Computed values

According to RPBE ΔSCF on r2SCAN+rVV10 geometries, a surface Ti atom (bonded to 8 Si, and to N of the adsorbate; 0.2 Å above the adsorbate-free surface's top heavy atom; one of 2 alike) beside intact adsorbed SiH2(NEt2)2 on bare TiSi2 (001) substrate (C54 phase) (surface concentration Γ = 0.64 nm⁻²) (remark: its lab check passed, but had no case like this; the thin slab distorts; the surface is metastable, as it has a lower form; partly dissociated, with a bond stretched by over 18%; its calibration, in a metal, may not carry over) has a Ti 2p3/2 BE (vs. E_F, one-point calibration to experiment) of 454.11 eV.

According to r2SCAN-D4//ωB97X-D3(BJ), the gas-phase DI process e⁻ + AlH3(NH3) → 2e⁻ + AlH3⁺ + NH3 (remark: not checked against measurements) has a thermochemical threshold E_th(0 K) of 11.36 eV.

According to rev-vdW-DF2, CH3 adsorbed on Al-terminated RuAl(100) precovered with 5.6 CH3 per nm² (surface cell area 1.07 nm²) (remark: the layer rearranges into a higher form than its reference, and a lower one may exist) has a shortest adsorbate-to-substrate C–Al bond distance of 2.00 Å and a r(C–H) within the adsorbate of 1.10 Å.

According to r2SCAN meta-GGA, the 11 O atoms (those within 4 Å of the defect) at an O vacancy (charge +2; the missing O was bonded to 2 In and 1 Ga; nearest metals Ga at 2.5 Å, In at 2.5 Å, In at 2.6 Å, Ga at 2.7 Å and In at 3.4 Å) in amorphous In-Ga oxide (In:Ga = 1:1) (remark: not checked against measurements; a learned potential made the glass; without the cell's charged background, about 0.2 eV higher per unit of positive charge) has an average initial-state O 1s core-level binding energy shift relative to the same atoms in the defect-free structure of 0.03 eV.

At the rev-vdW-DF2 level, Al(N(CH3)2)2F(ads) on aluminum-terminated γ-TiAl(110) shows a minimum Al-Al bond length between adsorbate and surface of 2.67 Å, a shortest adsorbate-to-substrate Al–Ti bond distance of 2.72 Å, a shortest adsorbate-to-substrate N–Al bond distance of 2.09 Å, a shortest adsorbate-to-substrate F–Al bond distance of 1.91 Å, a longest intra-adsorbate Al-N bond length of 1.97 Å and a r(C–N) within the adsorbate of 1.48 Å.

According to HSE06 on r2SCAN geometries, an O atom (bonded to 2 In, 1 Ga and 1 Zn at 1.94 to 2.35 Å) in amorphous InGaZnO4 (cooled at 3 K/ps) (defect-free, quenched sample 5) (remark: such values missed their lab check; a learned potential made the glass) has an oxygen-17 quadrupolar coupling C_Q of 2.44 MHz.

According to B3LYP-D4/C-PCM with no outer waters, aqueous [Al(C4H5NO4)(H2O)3]⁺ (octahedral, singlet, ligand bound by 1 amine N and 2 carboxyl O; ligand, in any protonation state: iminodiacetate) has a distance from the Al center to the coordinated carboxyl oxygen of 1.846 Å, a distance from the Al center to the coordinated amine nitrogen of 2.013 Å, a shortest aluminum–water bond length of 1.916 Å and a length of the longest aluminum–water bond of 1.975 Å.

According to r2SCAN meta-GGA, Lu5Pt3 [P63/mcm] (r2SCAN structure) has a Fermi velocity averaged over the Fermi surface of 3.10 ×10⁵ m/s.

At the LAK on r2SCAN geometries level, an O atom (bonded to 4 Zn at 1.92 to 2.03 Å) in In-Zn-O in the amorphous phase (In:Zn at. ratio 1:2) (quenched sample no. 1, free of defects) (remark: such values missed their lab check; a learned potential made the glass) shows an oxygen-17 quadrupolar coupling C_Q of -1.08 MHz.

At the ωB97M-V//ωB97X-D3(BJ) level, the gas-phase dissociation WCl(NH2) → W(NH2) + Cl (remark: not checked against measurements; a ground state's spin is unsure) shows an energy required to break the bond at T = 0 K of 4.51 eV.

According to transition-state theory on optB88-vdW//r2SCAN+rVV10, the reaction SiMe3(NMe2) → C5H14NSi* + H* (by C-H scission; SiMe3(NMe2) = (dimethylamino)trimethylsilane) on bare Pt(111) surface (1.07 nm² supercell, gas pressure 10 Pa) (remark: r2SCAN+rVV10 missed its lab check on sticking probabilities; assumes that the H is carried off; its electronic state is in doubt) has a log10 of the net turnover frequency in s⁻¹ at 150 °C, neglecting competing reactions of 3.9, a log10 of the net turnover frequency in s⁻¹ at 250 °C, neglecting competing reactions of 3.3, a log10 of the net turnover frequency in s⁻¹ at 350 °C, neglecting competing reactions of 2.3 and a log10 of the net turnover frequency in s⁻¹ at 450 °C, neglecting competing reactions of 1.7.

According to r2SCAN+rVV10, the (110) surface of monoclinic (P21/c) ZrO2 (with water at a chemical potential of -1.0 eV from a free molecule's energy at 0 K, lowest termination found) (remark: this method missed its lab check) has a surface energy of 0.98 J/m².

At the r2SCAN meta-GGA level, the Rh vacancy on Si-terminated MnP-type RhSi(001) (ideal cut, lowest-energy termination) (remark: not checked against measurements; a lower path may exist; may depend on the cell's size; this ideal face wouldn't be stable in equilibrium) shows an effective attempt frequency ν* (Vineyard) for migration along [010] of 5.0 THz and a magnitude of the imaginary frequency at the saddle point, along [010] of 2.0 THz.

According to a collision-limit estimate on PBE0-D3(BJ), the gas-phase reaction AlCl2(OSiH3) → AlCl2 + OSiH3 (remark: not checked against measurements) has a log10(k∞,max/s⁻¹) at 200 °C of -39.6, a log10(k∞,max/s⁻¹) at 300 °C of -29.5 and a log10(k∞,max/s⁻¹) at 400 °C of -22.4.

At the PBEsol on rescaled r2SCAN geometries level, interstitial B in OsAl [Pm-3m, #221] (B at the most stable site, with 2 Al and 4 Os neighbors, relative to α-rhombohedral boron) (remark: not checked against measurements) shows a dissolution energy neglecting zero-point vibrations of 1.06 eV.

According to rev-vdW-DF2, the band of the bend of SiH bonded to three Si (the higher in wavenumber of 2 such; one mode per cell) at the reacting site before the step SiH3CH3(g) → SiH2CH3* + H* (at two bonded surface atoms (bare Si and bare Si)) on otherwise hydrogen-covered silicon (110) face (cell area 1.3 nm²) (remark: not checked against measurements) has an I_IR per cell (E ⊥ surface) of 0.3 km/mol.

At the ωB97M(2) with measured sublimation enthalpies level, the reaction Rh(cod)Cp(g) + 1/9 (CH3)3CNH2(g) → Rh(s) + 5/6 cod(g) + 7/6 CpH(g) + 5/18 CH3CCH(g) + 1/9 HCN(g) (cod: 1,5-cyclooctadiene) (remark: the same calculation in ωB97M-V missed its lab check) shows a Δ_rH(298 K) of 1.50 eV.

According to ωB97X-D3(BJ), the gas-phase formation of RhH(CO)2 and BH2Cl from RhCl(CO)2 and BH3 via ligand exchange has a d(Rh-Cl) for the reacting bond of reactant 1 of 2.24 Å, a first-reactant Mayer bond order for the Rh–Cl bond that undergoes reaction of 0.84, a Hirshfeld charge of Rh in the first reactant of 0.27 e, a d(B–H) of the reacting bond in the second reactant of 1.20 Å, a Mayer bond order of the reacting B-H bond in the second reactant of 0.98 and a Hirshfeld (stockholder) charge of boron in the second reactant of 0.18 e.

According to rev-vdW-DF2//r2SCAN+rVV10, the reaction N-H* + Ru(EtCp)2 → N-Ru(EtCp)* + EtCpH (Ru(EtCp)2 = bis(ethylcyclopentadienyl)ruthenium) at a full inhibitor layer of butylamine (bound by BuNH2 → C4H11N*; 1.7 per nm²), less one molecule per cell, on a-Si3N4 surface bearing 4.3 NH2 groups and 4.3 NH groups per nm² (1.16 nm² supercell) (remark: not checked against measurements; an unconfirmed saddle; its edge-sharing tetrahedra may be unusually reactive; one patch of a glass that a learned potential made; the slab has a lower form) has an apparent activation energy relative to the separated reactants of 1.69 eV, an activation barrier relative to the adsorbed state of 2.63 eV and a shift of the transition-state energy by the inhibitor, inhibited less uninhibited surface, each at its best site of 0.07 eV.

At the GGA-PBEsol level, Si-alloyed anatase TiO2 with 1 Si on the Ti sublattice per 8 formula units (film orientation: (001), biaxial strain: +2%, space group: P-42m, axes: ideal anatase cell with a ≤ b, single domain, fixed strain, 0 K) (remark: the same calculation in r2SCAN+rVV10 missed its lab check) shows a directionally averaged static relative permittivity ε_r of 76.4, a static dielectric constant perpendicular to the film of 24.3, a zero-frequency relative permittivity along a of 102, a static relative permittivity along the b axis of 102 and a static dielectric constant along c of 24.3.

According to r2SCAN meta-GGA, an O atom (bonded to 1 In and 3 Zn; 3.90 Å from the defect) at interstitial H (charge +1; as a hydroxyl; nearest metals Zn at 2.3 Å, Zn at 2.3 Å, Zn at 2.7 Å, Zn at 2.7 Å and Ga at 2.8 Å) in amorphous multicomponent oxide with In, Ga and Zn cations in a mole ratio of 2:1:3 (remark: not checked against measurements; a learned potential made the glass; without the cell's charged background, about 0.2 eV higher per unit of positive charge; with the core hole its sign may differ) has an initial-state O 1s core-level binding energy shift relative to the O average in the defect-free film of 0.06 eV and a defect-induced initial-state shift in the O 1s binding energy of the same atom of 0.07 eV.

At the r2SCAN meta-GGA level, Ge-doped 4H-SiC (P6₃mc, 3.0×10²¹ cm⁻³, 6.25% of Si sites substituted) (periodic neutral impurity centers of 3m symmetry, hexagonal site with a first shell of 4 C, pristine r2SCAN lattice vectors, non-SOC calculation) (remark: the same calculation in HSE06 missed its lab check; another form is close in energy, and other methods may prefer it; other states lie between the host-like edges) shows a theoretical change in the gap between the host-like VBM and CBM on doping of 0.035 eV.

According to HSE06 on r2SCAN geometries, an O atom (bonded to 1 In, 1 Ga and 1 Zn; 2.64 Å from the defect) at interstitial H (charge -1; as H on metal; nearest metals In at 1.7 Å, Ga at 1.9 Å, Zn at 2.9 Å, Ga at 3.0 Å and Ga at 3.2 Å) in amorphous In-Ga-Zn oxide (In:Ga:Zn = 3:1:2) (remark: such values missed their lab check; a learned potential made the glass; usually not the lowest form at this charge; the sign means little, as η is near 1) has an oxygen-17 quadrupolar coupling C_Q of 3.40 MHz.

At the r2SCAN meta-GGA level, substitutional Al on the N site in the TiN(111)/orthorhombic Hf0.5Zr0.5O2/TiN(111) stack with 5.6 extra O atoms per nm² (outermost electrode layer at interface 1, site coordinated by 6 Ti, 6.3×10¹³ cm⁻²) (remark: one site in one model; the defect moves or rebonds away from this site; the oxide holds a little charge at the Fermi level; only its sign was checked against measurements) shows a ΔΦ_B,n (> 0 when the effective work function increases) of 0.03 eV.

At the r2SCAN+rVV10//rev-vdW-DF2 level, Al(CH3)3F* + MoF5* → Al(CH3)2F* + Mo(CH3)F5* on Mo(110) (remark: the same calculation in rev-vdW-DF2 missed its lab check; the barrier may be far too high, as the path may not begin at the reactant's lowest pose; only an estimate, as no saddle converged; a reactant or product has no intact minimum) shows an activation energy relative to the separately adsorbed reactants of 1.61 eV.

According to r2SCAN+rVV10, a free-standing (110) film of 8 cation layers cut from monoclinic (P21/c) HfO2 (at -1.5% biaxial strain, bare) (remark: not checked against measurements) has a cation interlayer distance d_1,2, counted from the surface and averaged over the two sides of the slab of 1.298 Å, a cation interlayer distance d_2,3, counted from the surface and averaged over the two sides of the slab of 2.251 Å, a cation interlayer distance d_3,4, counted from the surface and averaged over the two sides of the slab of 1.464 Å and a cation interlayer distance d_4,5, counted from the surface and averaged over the two sides of the slab of 2.157 Å.

According to ωB97X-D3(BJ), gaseous ZrCl3Br⁺ (doublet, cation of: bromotrichlorozirconium) has a Hirshfeld charge q(Zr) of 0.78 e, a least positive chlorine partial atomic charge (Hirshfeld) of -0.04 e, a most positive Hirshfeld charge on a single Cl atom of 0.04 e, a Hirshfeld charge q(Br) of 0.26 e, a Hirshfeld spin population on the Zr atom of -0.01 and a lowest spin population on an individual chlorine atom from Hirshfeld analysis of 0.00.

According to binary-encounter-Bethe (BEB) theory on Hartree-Fock orbitals with an ωB97M-V threshold, gaseous Mn(OAc)2 (name: bis(acetato)manganese) (remark: not checked against measurements; Hartree-Fock's electronic state may differ from DFT's) has an electron collisional ionisation rate coefficient in a Maxwellian plasma with kT_e = 2 eV of 1.6e-16 m³/s, an electron collisional ionisation rate coefficient in a Maxwellian plasma with kT_e = 3 eV of 1.6e-15 m³/s, an electron collisional ionisation rate coefficient in a Maxwellian plasma with kT_e = 5 eV of 1.3e-14 m³/s and an electron collisional ionisation rate coefficient in a Maxwellian plasma with kT_e = 10 eV of 8.5e-14 m³/s.

At the DFT-LDA level, ZrO2 in the polar orthorhombic Pca2_1 structure with Y replacing 12.5% and Ti replacing 6.25% of the cations, charge-balanced by vacancies on 3.12% of the O sites (zero stress, one Zr26Y4Ti2O62 special quasirandom structure (SQS)) (remark: the polar phase is strongly distorted) shows a mean static dielectric constant at fixed strain of 27.9, a static dielectric tensor component ε_11 at fixed strain, with 1 along the long axis a of 22.3, a static dielectric constant along b at fixed strain of 27.8 and a static dielectric tensor component ε_33 at fixed strain, with 3 along the polar axis c of 33.7.

At the optB88-vdW//rev-vdW-DF2 level, cyclo[C(CH2CH3)CH2CH2CH2CH]* on Ru/Si-terminated CsCl-type RuSi(110) (remark: the same calculation in rev-vdW-DF2 missed its lab check on binding energies) shows an adsorption free energy in the harmonic approximation at 200 °C and 10 Pa of 0.46 eV, an adsorption free energy in the harmonic approximation at 300 °C and 10 Pa of 0.75 eV and an adsorption free energy in the harmonic approximation at 400 °C and 10 Pa of 1.03 eV.

At the HSE06 hybrid DFT level, Sb on In's site beside a vacancy of Se in free-standing monolayer InSe (remark: a lower bound, as the guest's own compounds aren't counted; not checked against measurements) shows a neutral defect formation energy under In-rich conditions, with μ_Sb referenced to solid Sb of 2.09 eV and a neutral defect formation energy under Se-rich conditions, with μ_Sb referenced to solid Sb of 2.09 eV.

At the r2SCAN + Landauer transport level, the asymmetric 58° grain boundary (5 -7 2 11)/(5 -3 -2 -1) in hcp Ru (remark: this method missed its lab check) shows an area-specific resistance of 0.828 fΩ m², a R̄ (incident from (5 -7 2 11) grain) of 60.0 %, a R̄ (incident from (5 -3 -2 -1) grain) of 54.1 % and an areal Landauer conductance of 0.6893 ×10¹⁵ S/m².